Simulation summary

SnSSe (space group C2/m), +1% uniaxial strain along [010] by LDA → ΔE vs. the undeformed cell 0.707 meV/atom, uniaxial tensile stress (negative in compression) 0.990 GPa
SnGeO4 (space group P21/c), +1% biaxial strain in the (001) plane by PET-MAD-S 1.6 (machine-learned potential) → ΔE vs. the undeformed cell 2.322 meV/atom, average in-plane stress (tensile positive) 3.428 GPa
K₂CuSb (space group Cmcm), -2% biaxial strain in the (001) plane by PET-OMAD-S (machine-learned potential) → ΔE vs. the undeformed cell 2.735 meV/atom, average in-plane stress (tensile positive) -0.696 GPa
MgCdS₂ (space group R3m), -1% biaxial strain in the (0001) plane by PET-OMat-S (machine-learned potential) → ΔE vs. the undeformed cell 1.407 meV/atom, average in-plane stress (tensile positive) -0.946 GPa